Calculations on Ti4TaV3Mn2 [Amm2] (+3% uniaxial strain along [100], other dimensions held) with r²SCAN yield a density of states within about 0.2 eV of the Fermi energy of 1.235 states/eV per atom, a strain-induced change in total energy of 9.737 meV/atom and a σ_uniaxial (tensile > 0) of 6.870 GPa. With r²SCAN, we obtain for Pd₈Te [I4/mmm] (+1% [001] uniaxial strain) a density of states within about 0.2 eV of the Fermi energy of 0.975 states/eV per atom, a strain-induced change in total energy of 0.249 meV/atom and a σ_uniaxial (tensile > 0) of 0.634 GPa. With LDA, we obtain for SnPdTe₃S [Cm] a density of states within about 0.2 eV of the Fermi energy of 0.518 states/eV per atom. With WC, we obtain for ZrAgGa₂ [P4/mmm] (P = 1.5 GPa) a density of states within about 0.2 eV of the Fermi energy of 0.361 states/eV per atom and a Fermi-surface average of v_F of 6.252 10⁵ m/s. With HSE06, we obtain for Mg2HfTaN4 [P2/m] a density of states within about 0.2 eV of the Fermi energy of 0.162 states/eV per atom. With r²SCAN, we obtain for Ta2NbSiC4 [P3m1] a density of states within about 0.2 eV of the Fermi energy of 0.455 states/eV per atom. With HSE06, we obtain for T′-La2CuO4 [I4/mmm] (-1% biaxial strain in the (001) plane) a density of states within about 0.2 eV of the Fermi energy of 0.083 states/eV per atom. Calculations on NbW [Fd3̄m] with PBEsol yield a density of states within about 0.2 eV of the Fermi energy of 0.617 states/eV per atom, a Fermi-surface average of v_F of 7.683 10⁵ m/s, an isotropically averaged Drude plasma energy of 8.169 eV, a (ρλ)_avg over directions of 6.644 10⁻¹⁶ Ω m² and an E − E(Cmmm) of -18.53 meV/atom. With LDA, we obtain for HfPd6Zn [P4/mmm] a density of states within about 0.2 eV of the Fermi energy of 0.758 states/eV per atom. Calculations on BaPtZn [P6₃/mmc] (+1% [112̄0] uniaxial strain) with r2SCAN+D3(BJ) yield a density of states within about 0.2 eV of the Fermi energy of 0.419 states/eV per atom, a strain-induced change in total energy of 0.347 meV/atom and a σ_uniaxial (tensile > 0) of 0.469 GPa. With r2SCAN+rVV10, we obtain for TiAgNiAl [F4̄3m] a density of states within about 0.2 eV of the Fermi energy of 0.514 states/eV per atom and a Fermi-surface average of v_F of 3.414 10⁵ m/s. Calculations on YMgPd₆ [P4/mmm] with HSE06 yield a density of states within about 0.2 eV of the Fermi energy of 0.514 states/eV per atom. Calculations on IrGa₂ [Fm3̄m] with optB88-vdW yield a density of states within about 0.2 eV of the Fermi energy of 0.444 states/eV per atom, a Fermi-surface average of v_F of 8.531 10⁵ m/s, a G_H of 19.58 GPa, a VRH Young's modulus of 55.74 GPa, an elastic stiffness constant C11 of 145.6 GPa and an elastic stiffness constant C12 of 109.5 GPa. With rSCAN, we obtain for MoPtAl₂ [P4/mmm] ((001) in-plane biaxial strain of -3%) a density of states within about 0.2 eV of the Fermi energy of 0.688 states/eV per atom, a Fermi-surface average of v_F of 2.974 10⁵ m/s, a strain-induced change in total energy of 8.346 meV/atom and an avg. in-plane stress (+ = tension) of -4.021 GPa. With PBEsol, we obtain for InBSb₂ [C222] a density of states within about 0.2 eV of the Fermi energy of 0.453 states/eV per atom and a Fermi-surface average of v_F of 8.178 10⁵ m/s. Calculations on SrPdAlSi₂ [I4̄m2] with HSE06 yield a density of states within about 0.2 eV of the Fermi energy of 0.198 states/eV per atom. Calculations on Ga₃Al₂N₄P [R3m] ((101̄0) in-plane biaxial strain of +1%) with HSE06 yield a density of states within about 0.2 eV of the Fermi energy of 0.050 states/eV per atom, a strain-induced change in total energy of 2.668 meV/atom and an avg. in-plane stress (+ = tension) of 3.243 GPa. Calculations on PdNiP [P6̄2m] (lattice fixed to that of PdNiAs) with PBEsol yield a density of states within about 0.2 eV of the Fermi energy of 0.693 states/eV per atom. Calculations on Sc₃Cu₂Zn [P4/mmm] (-0.5% [110] uniaxial strain) with r²SCAN yield a density of states within about 0.2 eV of the Fermi energy of 0.628 states/eV per atom, a strain-induced change in total energy of 0.092 meV/atom and a σ_uniaxial (tensile > 0) of -0.618 GPa. Calculations on XA-type Fe₂CoSi with HISS (remark: doubtful: the run may have ended in a false, metastable or unconverged electronic or spin state) yield a density of states within about 0.2 eV of the Fermi energy of 0.518 states/eV per atom, a near-E_F spin polarization of -56.58 % and a max. atomic spin moment m_s of 3.132 μ_B. Calculations on Cu₂HgSnSe₂Te₂ [Fmm2] (-1% [010] uniaxial strain) with r²SCAN yield a density of states within about 0.2 eV of the Fermi energy of 0.077 states/eV per atom, a strain-induced change in total energy of 0.459 meV/atom and a σ_uniaxial (tensile > 0) of -0.561 GPa. Calculations on Hf₄ZnSnN₂ [P6̄m2] with HSEsol yield a density of states within about 0.2 eV of the Fermi energy of 0.272 states/eV per atom. With r2SCAN-L, we obtain for LaAuGa₆ [P4/mmm] ((100) in-plane biaxial strain of -1%) a density of states within about 0.2 eV of the Fermi energy of 0.263 states/eV per atom, a strain-induced change in total energy of 2.189 meV/atom and an avg. in-plane stress (+ = tension) of -1.421 GPa. Calculations on Nb₅Ti [C2/m] with r²SCAN yield a density of states within about 0.2 eV of the Fermi energy of 1.488 states/eV per atom. Calculations on Li₂CrO₂ [P3̄m1] with r²SCAN (remark: not the ground state) yield a density of states within about 0.2 eV of the Fermi energy of 0.215 states/eV per atom, a near-E_F spin polarization of 62.47 % and a max. atomic spin moment m_s of 2.605 μ_B. With LDA, we obtain for Zr₃S₅Te [P3m1] (P = 1.5 GPa) a density of states within about 0.2 eV of the Fermi energy of 0.215 states/eV per atom. With PBEsol, we obtain for NbMo₄ [R3̄m] a density of states within about 0.2 eV of the Fermi energy of 0.487 states/eV per atom, a G_H of 118.4 GPa, a VRH Young's modulus of 308.7 GPa, an elastic stiffness constant C11 of 411.9 GPa, an elastic stiffness constant C12 of 174.8 GPa and an elastic stiffness constant C13 of 196.6 GPa. With LDA, we obtain for Ti4Cu3Hg [I4/mmm] a density of states within about 0.2 eV of the Fermi energy of 1.200 states/eV per atom. Calculations on gamma′-TaCo₃ ((111) in-plane biaxial strain of +1.6%) with LAK yield a density of states within about 0.2 eV of the Fermi energy of 0.652 states/eV per atom, a Fermi-surface average of v_F of 2.801 10⁵ m/s, a strain-induced change in total energy of 10.29 meV/atom and an avg. in-plane stress (+ = tension) of 8.222 GPa. Calculations on TiCoSb [P4/nmm] with r²SCAN yield a density of states within about 0.2 eV of the Fermi energy of 0.472 states/eV per atom. Calculations on Ti₂CuAg₃ [P6̄m2] with HSE03 yield a density of states within about 0.2 eV of the Fermi energy of 0.636 states/eV per atom. With PBEsol, we obtain for Li₂SnSTe₂ [P3m1] a density of states within about 0.2 eV of the Fermi energy of 0.497 states/eV per atom, a G_H of 11.40 GPa, a VRH Young's modulus of 30.65 GPa, an elastic stiffness constant C11 of 44.41 GPa, an elastic stiffness constant C12 of 28.98 GPa and an elastic stiffness constant C13 of 25.30 GPa.